r2SCAN predicts that Mn2Ni12InGa in I4/mmm has a net moment of 0.8 μB per atom.
mBEEF predicts that a neutral Ag-on-Sb antisite in Ag4BiSb in F-43m (48-atom cell) has a density of states within about 0.4 eV of the Fermi level of 0.386 states/eV per atom.
In the lab, MgCe (Pm-3m) shows an ordered moment of 1.85 μB (CsCl type, for Ce, 4.2 K). r2SCAN predicts that MgCe in Pm-3m has a density of states within about 0.4 eV of the Fermi level of 2.514 states/eV per atom, a spin polarisation near the Fermi level of 60.69 % and a largest spin moment on one atom of 0.901 μB.
BEEF-vdW gives DyAgSn in P63mc a net moment of 1.6 μB per atom.
r²SCAN+SOC predicts that a neutral vacancy on the hafnium sublattice in ordered Hf2In0.5Ga0.5 in P4/mcc (24-atom cell, from the pure elements) (remark: doubtful: it includes the strain energy of another functional's geometry) has a defect formation energy of 3.0 eV.
PBEsol gives a hafnium dopant on a titanium site (site 1 of 3) in Ti3Ta4VC4 in P3m1 (1 in 12) a density of states within about 0.4 eV of the Fermi level of 0.654 states/eV per atom.
HISS predicts that the (010) surface of Sr2AgGa in Amm2 (9.1 Å film) has a calculated band gap of 0.0 eV.
PBEsol gives a (101)-oriented surface of Ca5Mg4Y in P4/mmm (3.8 Å film) a calculated band gap of 0.0 eV.